compound  symmetry  case  functional  result  experimental value
Ba2Y2O5  C2/m  -  DFT-PBEsol  lowest zone-center optical phonon frequency (negative if imaginary) 86.59 cm⁻¹; average high-frequency dielectric constant 4.290; lattice thermal conductivity (κ_xx + κ_yy + κ_zz)/3 at room temperature 4.565 W/m-K; average lattice thermal conductivity of the isotopically pure crystal at room temperature 4.572 W/m-K; n_∞ (orientational average) 2.071  -
rhombohedral Zn3Be2S5  R3m  -  DFT-r2SCAN  lowest zone-center optical phonon frequency (negative if imaginary) 56.53 cm⁻¹; κ_ph(300 K) perpendicular to the c axis 22.49 W/m-K; average lattice thermal conductivity of the isotopically pure crystal at room temperature 20.80 W/m-K  -
monoclinic Lu2Si2O7  C2/m  under an applied pressure of 12 GPa  DFT-r2SCAN  lowest zone-center optical phonon frequency (negative if imaginary) 87.65 cm⁻¹; average high-frequency dielectric constant 3.157; n_∞ (orientational average) 1.777  Lu2Si2O7 (C2/m): refractive index 1.74 (Ce-doped)
Cs2NiF6  Fm-3m  -  DFT-r2SCAN  lowest zone-center optical phonon frequency (negative if imaginary) 67.54 cm⁻¹; lattice thermal conductivity (κ_xx + κ_yy + κ_zz)/3 at room temperature 1.359 W/m-K; average lattice thermal conductivity of the isotopically pure crystal at room temperature 1.359 W/m-K  -